(100) orthorhombic Sn2HfGeO8 surface (Cmmm, no. 65), 9.9 Å thick film
functional: optB86b-vdW
calculated band gap Eg: 1.23 eV